Within r2SCAN, an intact O2 molecule in the interstitial space of amorphous In–Ga–Zn oxide (In/Ga/Zn = 5/1/3) (at a void-edge site hosting molecular O2 (S = 1) at q = 0, neither O coordinated to a metal, EF = EC, O2 gas reference) (remark: a learned potential made the glass; not checked against measurements, and a related check on crystals missed; without dispersion; one site in one model) is found to have a formation energy (charge 0) of 0.42 eV and a formation energy (charge -1) of 0.24 eV. Within rev-vdW-DF2, Co(CH3C(O)CHC(CH2)O)(acac) adsorbed on Co/Si-terminated CoSi(100) (acac: acetylacetonate) is found to have a shortest bond from adsorbate Co to surface Co of 2.69 Å, a shortest bond from adsorbate Co to surface Si of 2.81 Å, a shortest bond from adsorbate C to surface Si of 1.99 Å, a shortest bond from adsorbate O to surface Co of 2.01 Å, a shortest bond from adsorbate C to surface Co of 2.06 Å and a shortest bond from adsorbate O to surface Si of 1.80 Å. an isolated Al adatom on clean β-Mo2N(001) (no reaction with the surface) was studied in PBEsol (remark: the same calculation in r2SCAN+rVV10 missed its lab check), where its binding energy against the free atom (positive if bound) equals 4.16 eV. Cp adsorbed on Mo(111) was studied in rev-vdW-DF2, where its net Bader charge on the adsorbate equals -0.47 e, its work function change on adsorption (one adsorbate per 1.2 nm²) equals -0.25 eV and its highest harmonic wavenumber of the adsorbate equals 3134 cm-1. the reactant complex of the gas-phase protolysis Rh(C2H4)2(acac) + HCOOH → Rh(C2H4)2(HCOO) + Hacac (singlet; Hacac: acetylacetone (enol), acac: acetylacetonate) was studied in PW6B95-D3(BJ)//ωB97X-D3(BJ) (remark: not checked against measurements), where its enthalpy at 298 K relative to the separated reactants equals -34.2 kJ/mol. Within r2SCAN+rVV10, the reaction N-H* + InMe3 → N-InMe2* + CH4 (first ligand exchange) on TiN(111), with a full layer of NH in the places of the next N (in-plane supercell area 0.93 nm²) is found to have a length of the new In-N bond in the product of 2.15 Å. Within r2SCAN, an O atom (neighbours Zn at 1.83 Å (which has 3 O), In at 2.07 Å (6 O), In at 2.08 Å (5 O); 2.52 Å from the defect) at an O vacancy holding two H (charge +1; as two H on metals; the missing O was bonded to 2 In, 1 Ga and 1 Zn; nearest metals In at 2.1 Å, In at 2.1 Å, Ga at 2.3 Å, Zn at 2.8 Å and Ga at 3.3 Å) in amorphous oxide with a metal composition of In:Ga:Zn = 3:1:2 (remark: a learned potential made the glass; this form is never the stable one in HSE06) is found to have an isotropic ¹⁷O hyperfine coupling of -20.8 MHz, a principal ¹⁷O hyperfine value (smallest in size) of 2.8 MHz, a principal ¹⁷O hyperfine value (middle in size) of 2.9 MHz and a principal ¹⁷O hyperfine value (largest in size) of -68.2 MHz. F on O's site in amorphous In-Ga-Zn oxide (In:Ga:Zn = 2:1:1) (at an O site originally bonded to Zn at 1.97 Å, In at 2.16 Å, In at 2.18 Å, In at 2.26 Å) was studied in HSE06 (remark: a learned potential made the glass; not checked against measurements; one site in one model), where its transition level below conduction band (+1/-1) equals -0.76 eV. Within RPBE//rev-vdW-DF2, *Ta(CH3)F4 → *TaF4 + *CH3 on the Al-terminated (110) facet of Al3Ta (remark: this method puts whole depositions too far uphill) is found to have a reaction energy (each species adsorbed separately) of -0.34 eV. Within PBEsol, polar orthorhombic (Pca21) Hf0.5Zr0.5O2 with La on 6.25% of the cation sites and compensating vacancies on 1.56% of the O sites ((111) film at -1% biaxial strain, one quasi-random Hf15Zr15La2O63 cell, uniform polarization reversal with the polar and spacer layers swapping roles) (remark: not checked against measurements) is found to have a switching barrier of 49.0 meV per formula unit, an energy of the reversed state relative to the start, with the dopants left in place of 29.5 meV per formula unit and a spontaneous polarization (half the charge switched along c) of 49.0 μC/cm². substitutional Si on the Hf site with a paired O vacancy at the 180° domain boundary on the (010) plane in polar Pca2₁ HfO2 (Pbca-type DW (tetragonal-mode reversal, no polar-layer shift), charge state 0, complex at (0, 0, 0) and (0.25, -0.25, 0.25) of the nonpolar parent, 3-coordinate O site, 53 Å² of DW per complex) was studied in r2SCAN+rVV10, where its shortest bond of Si (at its best place at the wall) equals 1.67 Å, its Bader charge of Si (at its best place at the wall) equals 3.30 e, its shortest bond of Si (in its preferred domain) equals 1.67 Å and its Bader charge of Si (in its preferred domain) equals 3.30 e. Within r2SCAN+rVV10, the etch step (*Ge)2(*GeH)Ge(OH) + HCl(g) → (*Ge)2(*GeH)GeCl + H2O(g) (HCl replacing OH) on Ge(100)-(2×1) fully covered by OH–Ge–Ge–H dimers, all oriented the same way within the row (at the Ge that starts bonded to O at 1.80, Ge at 2.44, Ge at 2.45 and Ge at 2.52 Å, whose 1.80 Å bond breaks, 1.28 nm² cell) is found to have a length of the new Ge-Cl bond in the product of 2.20 Å. An O atom (bonded to 2 Si at 1.62 to 1.66 Å with an angle of 123°; 3.6 Å into the amorphous SiO2 from the electrode's outer plane) in a stack of amorphous SiO2 capacitor with Mo(110) electrodes and 1.8 excess O atoms per nm² was studied in PBEsol ΔSCF on r2SCAN geometries (remark: atoms' shifts narrowly missed their lab check; one small model of the interface; the stack has a lower, rebuilt form; the shift's zero is unsure by a few tenths of an eV), where its core-level O 1s binding-energy shift (relative to the mean line 3 to 5.5 Å from the metal in the amorphous SiO2) equals -0.44 eV, its initial-state part of the O 1s shift (relative to the mean line 3 to 5.5 Å from the metal in the amorphous SiO2) equals 0.11 eV and its final-state (screening) part of the O 1s shift (relative to the mean line 3 to 5.5 Å from the metal in the amorphous SiO2) equals -0.55 eV. Within PBE0-D3(BJ), the gas-phase reaction WCl6 → WCl5 + Cl (remark: spin-orbit coupling is treated only roughly) is found to have a reaction enthalpy at 298 K of 213.5 kJ/mol and a reaction entropy at 298 K and 1 bar of 158 J/(mol K). Within transition-state theory on r2SCAN+rVV10, the reaction HfI4 → HfI3* + I* at a full inhibitor layer of acetic acid (bound by AcOH → C2H3O2* + ½ H2; 7.6 per nm²) on bare (0001) face of ruthenium (10 Pa gas pressure, 1.57 nm² cell) (remark: not checked against measurements; from a constrained structure, not a true saddle; the inhibitors move aside, over an unknown barrier; the top may be a constrained point on the way into the layer; with estimated vibrations) is found to have a log10 of the net rate per site in s⁻¹, ignoring competing reactions (150 °C) of -8.4, a log10 of the net rate per site in s⁻¹, ignoring competing reactions (250 °C) of -7.0 and a log10 of the net rate per site in s⁻¹, ignoring competing reactions (350 °C) of -6.0. Within CCSD(T)//ωB97X-D3(BJ), the ionizing collision of an electron with a free OsOF2 molecule producing OsOF + F⁺ + 2e (remark: not checked against measurements; some of this molecule's thresholds have a large triples correction) is found to have a thermochemical threshold energy at 0 K of 22.07 eV.